{"formula": "In2Ga2PAs3", "sg": "R3m", "case": "Ge substituting for As (next to 1 Ga and 3 In), 8.33% Ge", "xc": "DFT-LDA", "remark": "doubtful: the moment doesn't fit the electron count, so bands are partly filled on this k-mesh", "net spin magnetic moment per cell [μ_B]": 0.623, "largest local magnetic moment (spin contribution) [μ_B]": 0.192}